Computed values

r²SCAN+rVV10 predicts that Bi3SbSe6 in P21/m, no. 11 has an occupation n_6s per Bi atom of 2.0, an occupied Bi 6s band center relative to the valence band maximum of -10.24 eV, an occupation n_6p per Bi atom of 2.3, an occupation n_5s per Sb atom of 1.9, an occupied Sb 5s band center relative to the valence band maximum of -8.44 eV and an occupation n_5p per Sb atom of 2.5.
r²SCAN+U gives Cs2Cu3ZrF12 in R-3m an occupation n_2p per F atom of 5.7 and an occupied F 2p band center relative to the valence band maximum of -2.84 eV.
DFT-r2SCAN predicts that the La-Ni-Au-Sn compound LaNiAuSn2 in P4/nmm, no. 129 has an occupation n_5d per Au atom of 9.6, an occupied Au 5d band center relative to the Fermi level of -4.88 eV, an occupation n_5s per Sn atom of 1.4, an occupied Sn 5s band center relative to the Fermi level of -7.75 eV, an occupation n_5p per Sn atom of 2.9 and an occupied Sn 5p band center relative to the Fermi level of -3.01 eV.
r²SCAN+U predicts that PbTiF5 (lead titanium fluoride) in C2/c, no. 15 has an occupation n_2p per F atom of 5.6 and an occupied F 2p band center relative to the valence band maximum of -5.52 eV.
r²SCAN+U gives Fe3Cm(BO3)4 in R32, no. 155 an occupation n_2p per B atom of 1.0, an occupied B 2p band center relative to the valence band maximum of -4.83 eV, an occupation n_2p per O atom of 5.0 and an occupied O 2p band center relative to the valence band maximum of -3.21 eV.
r²SCAN+rVV10 predicts that C12H14Cl4N2Pt in P-1, no. 2 has an occupation n_2p per C atom of 2.7, an occupied C 2p band center relative to the valence band maximum of -5.73 eV, an occupation n_3p per Cl atom of 5.5 and an occupied Cl 3p band center relative to the valence band maximum of -2.62 eV.
r²SCAN+rVV10 gives Ag3TeSe in R-3m an occupation n_4p per Se atom of 4.7 and an occupied Se 4p band center relative to the Fermi level of -3.53 eV.
r²SCAN+rVV10 predicts that C11H13NO in P21 has an occupation n_2p per C atom of 2.8, an occupied C 2p band center relative to the valence band maximum of -4.41 eV, an occupation n_1s per H atom of 0.7, an occupied H 1s band center relative to the valence band maximum of -5.60 eV, an occupation n_2p per O atom of 4.7 and an occupied O 2p band center relative to the valence band maximum of -3.04 eV.
DFT-r2SCAN gives Ag2SrBSe4 in I222, no. 23 an occupation n_4d per Ag atom of 9.8, an occupied Ag 4d band center relative to the Fermi level of -4.05 eV, an occupation n_2p per B atom of 2.3, an occupation n_4p per Se atom of 4.7 and an occupied Se 4p band center relative to the Fermi level of -2.78 eV.
DFT-r2SCAN gives Sr3Ge4 (strontium germanide) in Immm, no. 71 an occupation n_4s per Ge atom of 1.5, an occupied Ge 4s band center relative to the Fermi level of -8.67 eV, an occupation n_4p per Ge atom of 3.3 and an occupied Ge 4p band center relative to the Fermi level of -2.75 eV.
r²SCAN+rVV10 gives Ac3N2Cl3 in Cmcm, no. 63 an occupation n_6d per Ac atom of 1.5, an occupied Ac 6d band center relative to the valence band maximum of -2.65 eV, an occupation n_5f per Ac atom of 0.4, an occupied Ac 5f band center relative to the valence band maximum of -2.34 eV, an occupation n_2p per N atom of 3.8 and an occupied N 2p band center relative to the valence band maximum of -1.03 eV.
DFT-r2SCAN gives Yb6RuO12 in R-3 an occupation n_2p per O atom of 4.9 and an occupied O 2p band center relative to the Fermi level of -2.50 eV.
DFT-r2SCAN gives Cu15Au4Ge in P4/mmm an occupation n_4p per Ge atom of 3.4 and an occupied Ge 4p band center relative to the Fermi level of -4.36 eV.
DFT-r2SCAN gives the Y-Mg-Ag compound Y4Mg3Ag10 in Cmce, no. 64 an occupation n_4d per Y atom of 2.3, an occupied Y 4d band center relative to the Fermi level of -2.12 eV, an occupation n_4d per Ag atom of 9.8 and an occupied Ag 4d band center relative to the Fermi level of -5.23 eV.
r²SCAN+rVV10 gives Sn6AsSe3S2 in C2/m, no. 12 an occupation n_5s per Sn atom of 1.8, an occupied Sn 5s band center relative to the Fermi level of -6.09 eV, an occupation n_5p per Sn atom of 1.8, an occupation n_4s per As atom of 1.6, an occupied As 4s band center relative to the Fermi level of -10.88 eV and an occupation n_4p per As atom of 3.7.
DFT-r2SCAN gives Sc2Co3Al in R-3m an occupation n_3d per Sc atom of 1.9, an occupied Sc 3d band center relative to the Fermi level of -1.99 eV, an occupation n_3d per Co atom of 7.8, an occupied Co 3d band center relative to the Fermi level of -2.56 eV, an occupation n_3p per Al atom of 2.7 and an occupied Al 3p band center relative to the Fermi level of -3.11 eV.
DFT-r2SCAN predicts that the Y-Ru-Rh compound Y3RuRh in P21/c, no. 14 has an occupation n_4d per Y atom of 1.9, an occupied Y 4d band center relative to the Fermi level of -2.05 eV, an occupation n_4d per Ru atom of 7.6, an occupied Ru 4d band center relative to the Fermi level of -1.85 eV, an occupation n_4d per Rh atom of 8.5 and an occupied Rh 4d band center relative to the Fermi level of -2.38 eV.
DFT-r2SCAN predicts that CdCeAsO in P4/nmm, no. 129 has an occupation n_4s per As atom of 1.7, an occupied As 4s band center relative to the valence band maximum of -11.24 eV, an occupation n_4p per As atom of 4.3, an occupied As 4p band center relative to the valence band maximum of -2.96 eV, an occupation n_2p per O atom of 4.7 and an occupied O 2p band center relative to the valence band maximum of -4.61 eV.
DFT-r2SCAN predicts that RaMg2H6 in P4/mmm has an occupation n_1s per H atom of 1.7 and an occupied H 1s band center relative to the valence band maximum of -1.74 eV.
DFT-r2SCAN predicts that the Ta-Nb-Mo compound Ta14NbMo in Cmmm, no. 65 has an occupation n_5d per Ta atom of 4.0, an occupied Ta 5d band center relative to the Fermi level of -1.75 eV, an occupation n_4d per Nb atom of 4.4, an occupied Nb 4d band center relative to the Fermi level of -1.73 eV, an occupation n_4d per Mo atom of 5.3 and an occupied Mo 4d band center relative to the Fermi level of -1.90 eV.
DFT-r2SCAN predicts that CsPO2S in P21/c, no. 14 has an occupation n_5p per Cs atom of 6.0, an occupied Cs 5p band center relative to the valence band maximum of -6.72 eV, an occupation n_3p per P atom of 1.3, an occupied P 3p band center relative to the valence band maximum of -5.79 eV, an occupation n_2p per O atom of 4.9 and an occupied O 2p band center relative to the valence band maximum of -3.79 eV.
DFT-r2SCAN gives Sc2SeS2 in Immm, no. 71 an occupation n_3d per Sc atom of 1.6, an occupation n_4p per Se atom of 4.8, an occupied Se 4p band center relative to the valence band maximum of -1.86 eV, an occupation n_3p per S atom of 4.8 and an occupied S 3p band center relative to the valence band maximum of -2.39 eV.
DFT-r2SCAN gives Mg14SnSi (magnesium tin silicide) in P-6m2, no. 187 an occupation n_5s per Sn atom of 1.9, an occupied Sn 5s band center relative to the Fermi level of -7.54 eV, an occupation n_5p per Sn atom of 4.1, an occupied Sn 5p band center relative to the Fermi level of -3.03 eV, an occupation n_3p per Si atom of 4.0 and an occupied Si 3p band center relative to the Fermi level of -2.73 eV.
r²SCAN+rVV10 predicts that SrLaCuTe3 (strontium lanthanum copper telluride) in P21/m, no. 11 has an occupation n_5d per La atom of 1.9, an occupation n_4f per La atom of 0.2, an occupied La 4f band center relative to the valence band maximum of -1.56 eV, an occupation n_3d per Cu atom of 9.8, an occupied Cu 3d band center relative to the valence band maximum of -2.07 eV and an occupation n_5s per Te atom of 1.7.
DFT-r2SCAN gives YMgRhCu in F-43m an occupation n_4d per Y atom of 2.4, an occupied Y 4d band center relative to the Fermi level of -2.49 eV, an occupation n_4d per Rh atom of 8.6, an occupied Rh 4d band center relative to the Fermi level of -2.21 eV, an occupation n_3d per Cu atom of 9.8 and an occupied Cu 3d band center relative to the Fermi level of -3.24 eV.
DFT-r2SCAN predicts that BaCaF4 (barium calcium fluoride) in P4/mmm, no. 123 has an occupation n_5p per Ba atom of 5.9, an occupied Ba 5p band center relative to the valence band maximum of -8.21 eV, an occupation n_2p per F atom of 5.8 and an occupied F 2p band center relative to the valence band maximum of -1.03 eV.
DFT-r2SCAN gives HfCoIrGa in F-43m an occupation n_5d per Hf atom of 3.1, an occupied Hf 5d band center relative to the Fermi level of -3.24 eV, an occupation n_3d per Co atom of 7.8, an occupied Co 3d band center relative to the Fermi level of -2.20 eV, an occupation n_5d per Ir atom of 8.0 and an occupied Ir 5d band center relative to the Fermi level of -3.33 eV.
DFT-r2SCAN gives the Mg-Pd-Al compound MgPd9Al2 in P4/mmm, no. 123 an occupation n_4d per Pd atom of 9.4, an occupied Pd 4d band center relative to the Fermi level of -2.74 eV, an occupation n_3p per Al atom of 1.9 and an occupied Al 3p band center relative to the Fermi level of -3.90 eV.
DFT-r2SCAN gives the La-Mg-Pd-Al compound La2MgPd3Al4 in P-4m2, no. 115 an occupation n_5d per La atom of 2.2, an occupied La 5d band center relative to the Fermi level of -2.03 eV, an occupation n_4f per La atom of 0.1, an occupied La 4f band center relative to the Fermi level of -1.59 eV, an occupation n_4d per Pd atom of 9.3 and an occupied Pd 4d band center relative to the Fermi level of -3.45 eV.
DFT-r2SCAN predicts that the La-Co-In-Ga compound La6CoIn2Ga in R-3, no. 148 has an occupation n_4p per Ga atom of 2.0 and an occupied Ga 4p band center relative to the Fermi level of -1.50 eV.
r²SCAN+rVV10 predicts that MgCsSbTe3 in Cmc21, no. 36 has an occupation n_5p per Cs atom of 6.0, an occupied Cs 5p band center relative to the valence band maximum of -8.73 eV, an occupation n_5s per Sb atom of 1.9, an occupied Sb 5s band center relative to the valence band maximum of -8.63 eV, an occupation n_5p per Sb atom of 2.7 and an occupation n_5s per Te atom of 1.9.
DFT-r2SCAN gives Mg4RhPt3 in I4/mmm an occupation n_4d per Rh atom of 8.9, an occupied Rh 4d band center relative to the Fermi level of -2.05 eV, an occupation n_5d per Pt atom of 9.4 and an occupied Pt 5d band center relative to the Fermi level of -3.39 eV.